First-principles data

Compound, Symmetry, Functional, Result
cubic Fr2AuAsCl6, Fm-3m, r²SCAN+rVV10 shifted to the HSE06 gap, refractive index in the long-wavelength limit 2.55; electronic dielectric constant 6.51; refractive index at a wavelength of 589 nm 3.53; direct-transition absorption onset at α = 1 × 10⁴ cm⁻¹ 2.24 eV; calculated onset–gap separation (E_onset − E_gap) 1.43 eV; direct-transition absorption onset at α = 10 × 10⁴ cm⁻¹ 2.24 eV
triclinic C4H14F4N2O2V, P-1, r²SCAN+rVV10 shifted to the HSE06 gap, refractive index in the long-wavelength limit 1.57; electronic dielectric constant 2.47; refractive index at a wavelength of 589 nm 1.58; Δn (long-wavelength limit) 0.097; birefringence at a wavelength of 589 nm 0.103; Abbe number (ν_d) 74
SrSn3S4, Pm, r²SCAN+rVV10 shifted to the HSE06 gap, refractive index in the long-wavelength limit 3.31; electronic dielectric constant 10.9; refractive index at a wavelength of 589 nm 4.04; Δn (long-wavelength limit) 0.298; birefringence at a wavelength of 589 nm 0.778; direct-transition absorption onset at α = 1 × 10⁴ cm⁻¹ 1.16 eV
rhombohedral BaBi3Fe3TiO12, R3, r²SCAN+U shifted to the HSE06 gap, refractive index in the long-wavelength limit 2.37; electronic dielectric constant 5.61; refractive index at a wavelength of 589 nm 2.48; Δn (long-wavelength limit) 0.083; birefringence at a wavelength of 589 nm 0.105; Abbe number (ν_d) 17
orthorhombic TaOF3, Cmcm, r²SCAN+rVV10 shifted to the HSE06 gap, refractive index in the long-wavelength limit 1.76; electronic dielectric constant 3.09; refractive index at a wavelength of 589 nm 1.79; Δn (long-wavelength limit) 0.099; birefringence at a wavelength of 589 nm 0.119; Abbe number (ν_d) 37
monoclinic Cs2SnP2Se6, P21/c, r²SCAN+rVV10 shifted to the HSE06 gap, refractive index in the long-wavelength limit 2.39; electronic dielectric constant 5.69; refractive index at a wavelength of 589 nm 2.59; Δn (long-wavelength limit) 0.224; birefringence at a wavelength of 589 nm 0.291; direct-transition absorption onset at α = 1 × 10⁴ cm⁻¹ 2.79 eV
trigonal lithium calcium chromium fluoride LiCaCrF6, P312, r²SCAN+U shifted to the HSE06 gap, refractive index in the long-wavelength limit 1.47; electronic dielectric constant 2.17; refractive index at a wavelength of 589 nm 1.48; Δn (long-wavelength limit) 0.006; birefringence at a wavelength of 589 nm 0.006; Abbe number (ν_d) 80
trigonal potassium uranium vanadium chloride KUVCl6, P-31c, r²SCAN+U+rVV10 shifted to the HSE06 gap, refractive index in the long-wavelength limit 1.70; electronic dielectric constant 2.90; refractive index at a wavelength of 589 nm 1.74; Δn (long-wavelength limit) 0.045; birefringence at a wavelength of 589 nm 0.056; Abbe number (ν_d) 25
monoclinic FeGeF4, C2/c, r²SCAN+U+rVV10 shifted to the HSE06 gap, refractive index in the long-wavelength limit 1.73; electronic dielectric constant 2.98; refractive index at a wavelength of 589 nm 1.77; Δn (long-wavelength limit) 0.110; birefringence at a wavelength of 589 nm 0.140; Abbe number (ν_d) 21
Co2FeO4, Imma, r²SCAN+U shifted to the HSE06 gap, refractive index in the long-wavelength limit 2.29; electronic dielectric constant 5.24; refractive index at a wavelength of 589 nm 2.41; Δn (long-wavelength limit) 0.016; birefringence at a wavelength of 589 nm 0.020; direct-transition absorption onset at α = 1 × 10⁴ cm⁻¹ 3.18 eV
triclinic C22H15Cl2O6P, P1, r²SCAN+rVV10 shifted to the HSE06 gap, refractive index in the long-wavelength limit 1.76; electronic dielectric constant 3.11; refractive index at a wavelength of 589 nm 1.81; Δn (long-wavelength limit) 0.136; birefringence at a wavelength of 589 nm 0.148; Abbe number (ν_d) 23
triclinic C22H26CdCl2N6O12, P-1, r²SCAN+rVV10 shifted to the HSE06 gap, refractive index in the long-wavelength limit 1.83; electronic dielectric constant 3.36; refractive index at a wavelength of 589 nm 1.93; Δn (long-wavelength limit) 0.556; birefringence at a wavelength of 589 nm 0.737; direct-transition absorption onset at α = 1 × 10⁴ cm⁻¹ 3.41 eV
orthorhombic francium silver copper chloride FrAgCu2Cl4, I222, r²SCAN+rVV10 shifted to the HSE06 gap, refractive index in the long-wavelength limit 1.78; electronic dielectric constant 3.17; refractive index at a wavelength of 589 nm 1.82; Δn (long-wavelength limit) 0.022; birefringence at a wavelength of 589 nm 0.027; Abbe number (ν_d) 30
hexagonal calcium indium nitride Ca6InN5, P63/mcm, r²SCAN shifted to the HSE06 gap, refractive index in the long-wavelength limit 2.29; electronic dielectric constant 5.23; refractive index at a wavelength of 589 nm 2.59; Δn (long-wavelength limit) 0.135; birefringence at a wavelength of 589 nm 0.191; direct-transition absorption onset at α = 1 × 10⁴ cm⁻¹ 1.95 eV
triclinic C18H28CuN6O10, P-1, r²SCAN+rVV10 shifted to the HSE06 gap, refractive index in the long-wavelength limit 1.69; electronic dielectric constant 2.86; refractive index at a wavelength of 589 nm 1.75; Δn (long-wavelength limit) 0.319; birefringence at a wavelength of 589 nm 0.397; direct-transition absorption onset at α = 1 × 10⁴ cm⁻¹ 2.25 eV
monoclinic thallium magnesium chloride Tl2Mg3Cl8, C2/m, r²SCAN shifted to the HSE06 gap+SOC, refractive index in the long-wavelength limit 1.79; electronic dielectric constant 3.20; refractive index at a wavelength of 589 nm 1.83; Δn (long-wavelength limit) 0.061; birefringence at a wavelength of 589 nm 0.068; Abbe number (ν_d) 30